Simulation summary

formula; space group; case; method; remark; result
NiCo3Mn; Cm, No. 8; -; PBEsol+DMFT; -; "largest lasting moment of a d shell in the paramagnet 1.887 μB; largest instantaneous moment of a d shell 2.689 μB; mass enhancement of the quasiparticles 2.360"
Ni3In; P63/mmc; -2.4% uniaxial strain along [1-100]; PBEsol+DMFT; -; "largest lasting moment of a d shell in the paramagnet 0.192 μB; largest instantaneous moment of a d shell 1.005 μB; mass enhancement of the quasiparticles 1.845"
Zn3Rh2PtZr3; P-62m, No. 189; on the lattice of Zr3PtNi2Zn3; PBEsol+DMFT; -; "largest lasting moment of a d shell in the paramagnet 0.045 μB; largest instantaneous moment of a d shell 1.173 μB; mass enhancement of the quasiparticles 1.012"
GeCu2O4; C2/c, No. 15; +2.4% uniaxial strain along [100], other dimensions held; PBEsol+DMFT; -; "largest lasting moment of a d shell in the paramagnet 0.863 μB; largest instantaneous moment of a d shell 0.943 μB"
TiS; P63/mmc; -2.4% uniaxial strain along [1-100]; PBEsol+DMFT; -; "largest lasting moment of a d shell in the paramagnet 0.159 μB; largest instantaneous moment of a d shell 1.617 μB; mass enhancement of the quasiparticles 1.260"
Ni4HfMg; F-43m, No. 216; -; PBEsol+DMFT; -; "largest lasting moment of a d shell in the paramagnet 0.064 μB; largest instantaneous moment of a d shell 1.004 μB; mass enhancement of the quasiparticles 1.355"
TiZr2Si2; P4/mbm; -; PBEsol+DMFT; -; "largest lasting moment of a d shell in the paramagnet 0.412 μB; largest instantaneous moment of a d shell 1.656 μB; mass enhancement of the quasiparticles 1.194"
ZrHfCoFeMn2Si4; P2, No. 3; -; PBEsol+DMFT; -; "largest lasting moment of a d shell in the paramagnet 2.354 μB; largest instantaneous moment of a d shell 2.796 μB"
Mn2ErSi2; I4/mmm, No. 139; -; PBEsol+DMFT; -; "largest lasting moment of a d shell in the paramagnet 1.797 μB; largest instantaneous moment of a d shell 2.524 μB"
CsCl-type RuV; -; -; PBEsol+DMFT; -; "largest lasting moment of a d shell in the paramagnet 0.433 μB; largest instantaneous moment of a d shell 1.888 μB; mass enhancement of the quasiparticles 1.373"
Al2Pt4TiY; P-6m2, No. 187; on the lattice of YScPt4Al2; PBEsol+DMFT; -; "largest lasting moment of a d shell in the paramagnet 0.197 μB; largest instantaneous moment of a d shell 1.593 μB; mass enhancement of the quasiparticles 1.081"
PdPt3; I4/mmm; on the lattice of PdCu3; PBEsol+DMFT; -; "largest lasting moment of a d shell in the paramagnet 0.051 μB; largest instantaneous moment of a d shell 0.762 μB; mass enhancement of the quasiparticles 1.015"
WNbSiC3; P3m1, No. 156; -0.8% biaxial strain in the (10-10) plane; PBEsol+DMFT; -; "largest lasting moment of a d shell in the paramagnet 0.037 μB; largest instantaneous moment of a d shell 1.620 μB; mass enhancement of the quasiparticles 1.029"
AlCoSb; F-43m, No. 216; -; PBEsol+DMFT; -; "largest lasting moment of a d shell in the paramagnet 0.095 μB; largest instantaneous moment of a d shell 1.294 μB; mass enhancement of the quasiparticles 1.214"
ZnMnHg2S2Se2; P1, No. 1; +1.5% biaxial strain in the (001) plane; PBEsol+DMFT; -; "largest lasting moment of a d shell in the paramagnet 4.800 μB; largest instantaneous moment of a d shell 4.821 μB"
VMnInCl6; P312, No. 149; -; PBEsol+DMFT; -; "largest lasting moment of a d shell in the paramagnet 4.838 μB; largest instantaneous moment of a d shell 4.854 μB"
Nb2Mn3Ge; R-3m; -; PBEsol+DMFT; -; "largest lasting moment of a d shell in the paramagnet 1.386 μB; largest instantaneous moment of a d shell 2.411 μB; mass enhancement of the quasiparticles 2.877"
C15 NbCo2; Fd-3m; -; PBEsol+DMFT; -; "largest lasting moment of a d shell in the paramagnet 0.253 μB; largest instantaneous moment of a d shell 1.754 μB; mass enhancement of the quasiparticles 1.401"
Ni3MnLu2Ge4; C222, No. 21; -; PBEsol+DMFT; -; "largest lasting moment of a d shell in the paramagnet 0.894 μB; largest instantaneous moment of a d shell 2.157 μB; mass enhancement of the quasiparticles 1.425"
CsNaTiO3; Cmcm; -; PBEsol+DMFT; -; "largest lasting moment of a d shell in the paramagnet 0.000 μB; largest instantaneous moment of a d shell 1.208 μB"
Co3FeCa2Si2P2; C2, No. 5; -2.4% biaxial strain in the (001) plane; PBEsol+DMFT; -; "largest lasting moment of a d shell in the paramagnet 0.167 μB; largest instantaneous moment of a d shell 1.655 μB; mass enhancement of the quasiparticles 1.279"
CuRu2; I4/mmm, No. 139; -; PBEsol+DMFT; -; "largest lasting moment of a d shell in the paramagnet 0.140 μB; largest instantaneous moment of a d shell 1.595 μB; mass enhancement of the quasiparticles 1.228"
cubic perovskite FeBaO3; -; at 6 GPa; PBEsol+DMFT; -; "largest lasting moment of a d shell in the paramagnet 3.760 μB; largest instantaneous moment of a d shell 3.922 μB"
ordered Cd1.5Hg0.5MnTe3; P3m1, No. 156; -; PBEsol+DMFT; not the ground state; "largest lasting moment of a d shell in the paramagnet 4.835 μB; largest instantaneous moment of a d shell 4.852 μB"
SrRhGa; P4/nmm; -1.5% biaxial strain in the (001) plane; PBEsol+DMFT; -; "largest lasting moment of a d shell in the paramagnet 0.000 μB; largest instantaneous moment of a d shell 1.115 μB; mass enhancement of the quasiparticles 1.030"
Mn3Ge; Fm-3m, No. 225; -; PBEsol+DMFT; -; "largest lasting moment of a d shell in the paramagnet 3.358 μB; largest instantaneous moment of a d shell 3.557 μB"
NbLiSe3; R3c, No. 161; -; PBEsol+DMFT; -; "largest lasting moment of a d shell in the paramagnet 0.000 μB; largest instantaneous moment of a d shell 1.674 μB"
MnGe2I6; C2/m; on the lattice of MgGe2I6; PBEsol+DMFT; -; "largest lasting moment of a d shell in the paramagnet 4.878 μB; largest instantaneous moment of a d shell 4.891 μB"
AlCuCsF6; C2, No. 5; on the lattice of CsAgAlF6; PBEsol+DMFT; -; "largest lasting moment of a d shell in the paramagnet 0.980 μB; largest instantaneous moment of a d shell 0.991 μB"
L10 NiMn; -; -; PBEsol+DMFT; -; "largest lasting moment of a d shell in the paramagnet 3.420 μB; largest instantaneous moment of a d shell 3.601 μB"
Cr2Ta2C3; C2/m; +1% biaxial strain in the (010) plane; PBEsol+DMFT; -; "largest lasting moment of a d shell in the paramagnet 0.250 μB; largest instantaneous moment of a d shell 1.902 μB; mass enhancement of the quasiparticles 1.206"
NbScC2; R-3m, No. 166; on the lattice of TiNbC2; PBEsol+DMFT; -; "largest lasting moment of a d shell in the paramagnet 0.035 μB; largest instantaneous moment of a d shell 1.626 μB; mass enhancement of the quasiparticles 1.012"